Computed values

When Sc11Co4Al9 (Cmmm) is calculated with DFT (r2SCAN), the net magnetic moment μ is 0.00 μB per atom.